{"compound": "YZnGa2Al4", "space_group": "P4/mmm", "method": "MACE-MPA-0 (machine-learned potential)", "formation energy [eV per atom]": -0.22}